Calculated properties

At the r2SCAN+U level, the (100) surface of Sr16Co7ScNb8O48 in Fm-3m (no spin) shows a surface energy of 1.32 J/m².
According to r2SCAN, of the electrons alone, at long wavelengths, wolframite-type InTaO4 has a refractive index of 2.120 and a birefringence of 0.079.
According to r2SCAN with the RPA's correction, a neutral vacant N site (Va_N) in WC-type NbN has an energy of a vacancy of the most electronegative element with the RPA's correction of 4.50 eV.
At the r2SCAN level, GaIr2O6 in P-421m shows a shear modulus of 108 GPa and a Young's modulus of 284 GPa.
According to evGW0 from r2SCAN, pyrochlore Y2Ge2O7 has a least direct gap by evGW0 of 6.25 eV.
At the r2SCAN level, interstitial C in W5N6 in P63/mcm shows a change of the cell's net moment with one C atom added of 0.00 μB.
According to r2SCAN, BaLa17Sc6O36 in P1 (remark: the magnetic order is undecided) has a largest atomic moment of 0.11 μB, a magnetisation of 0.01 T and a size of the spin polarisation at Fermi level of 58 %.
According to HSE06, NaTaN2 in R-3m has a calculated least direct gap of 2.93 eV.
At the r2SCANh level, Zn12CrW11O48 in C2 (no spin) shows a calculated band gap of 2.90 eV.
At the r2SCAN+rVV10 level, a (210) slab of Pd2Te in Pnma shows a surface energy of 0.72 J/m².
According to HSE06, Mg8Al8O7N8Se in P1 has an energy of formation of -1.93 eV per atom.
At the r2SCAN+rVV10 level, TiAs2O7 in C2/c shows a net moment of 0.00 μB per atom.
According to r2SCAN, Ca3La2Pb3 in P63/mcm has a density of 6.04 g/cm³, an energy above competing phases of 26 meV/atom, a cohesive energy of 3.57 eV/atom and a states at Fermi level of 0.15 per eV per atom.
According to r2SCAN, Hf12Sn3MoO32 in C2 has a volume of 12.2 Å³ per atom.
At the r2SCAN level, MnFeGa2 in Pmmm shows a density of 7.72 g/cm³, an energy above competing phases of 14 meV/atom, a cohesive energy of 3.56 eV/atom and a states at Fermi level of 0.28 per eV per atom.
At the r2SCAN level, MnCo5Al6 in Cmmm shows a largest atomic moment of 3.14 μB, a magnetisation of 0.14 T, a size of the spin polarisation at Fermi level of 50 % and a lead of parallel spins over the best other order of 10 meV per magnetic atom.